Computed values

Crystal	Symmetry	Case	Method	Remark	Result
self-trapped holes (a peroxide at charge +2) in amorphous In-Ga oxide (In:Ga = 1:5)	-	on atoms within a few Å of an O site at the top of the valence band, originally bonded to Ga at 1.77 Å, Ga at 1.78 Å	HSE	a learned potential made the glass; not checked against measurements, and a related check on crystals missed; a single hole may be bound too weakly; one site in one model	transition level below conduction band (+2/+1) 1.76 eV; transition level below conduction band (+1/0) 2.28 eV; transition level above valence band (+2/+1) 1.35 eV; transition level above valence band (+1/0) 0.82 eV
hexagonal TiSi₂	No. 180	C40 phase, under uniaxial tensile stress along [10-10]	r²SCAN	-	strain energy (at 1% tensile strain) 1.4 meV/atom; strain energy (at 2.5% tensile strain) 8.3 meV/atom; strain energy (at 5% tensile strain) 30.9 meV/atom; strain energy (at 7.5% tensile strain) 64.7 meV/atom; strain energy (at 10% tensile strain) 106.5 meV/atom; strain energy (at 12.5% tensile strain) 153.5 meV/atom